First-principles data

| crystal | symmetry | system | method | remark | E_vac − E_CBM [eV] |
|---|---|---|---|---|---|
| ordered NiSe₀.₅S₁.₅ | - | tellurium substituting for selenium in a sheet, substituted fraction x = 1/6 | HSE | doubtful | 4.90 |
| (101)-oriented NaTlO₂ surface | I4₁/amd | film thickness 12.8 Å | OFR2 | - | 3.45 |
| Rb2PdF6 | Fm-3m | (111) surface, 14.8 Å film | r²SCAN | - | 4.59 |
| (100)-oriented Cs₂AgBiCl₆ surface | I4/m | film thickness 15.1 Å | r²SCAN | - | 3.85 |
| CsIO3 | Pmn21 | (110) surface, 15.0 Å film | N12 | - | 2.09 |
| SrCu2Se2 | P-3m1 | (11-20) surface, 4.1 Å film | rev-vdW-DF2 | - | 2.98 |
| In2SiS2Se | P-1 | sheet, 2 layers | HSE | - | 2.78 |
| In2AlAsSb2 | I-4m2 | (100) surface, 4.4 Å film | PBEsol+D3(BJ) | - | 3.73 |
| (010)-oriented ordered Mg₀.₅Zn₀.₅O surface | Pmc2₁ | film thickness 5.6 Å | r²SCAN | - | 2.97 |
| (112̄0)-oriented RbCaCO₃F surface | P6̄m2 | film thickness 5.1 Å | HSE | - | 1.28 |
| SrSiAs₂ | - | film with its surfaces parallel to the (110) planes, ~10 Å thick, indexed on the ordered crystal's axes | GGA-PBEsol | - | 3.19 |
| (101̄0)-oriented CdZn₂S₃ surface | P31m | film thickness 11.7 Å | BLYP+D3 | - | 3.29 |